First-principles data

* amorphous HfO2 with 6.7 OH per nm², carrying the product of O-H* + MoO2Br2 → O-MoO2Br* + HBr, reaction MoO2Br* + H2 → MoHOBr(OH)*, 1.19 nm² cell, gas at 10 Pa: transition-state theory on optB88-vdW//r2SCAN+rVV10 (remark: not checked against measurements; one patch of a glass that a learned potential made; with estimated vibrations) log10 of the first-order rate constant for reaction of the adsorbed species, in s⁻¹, at 250 °C -4.2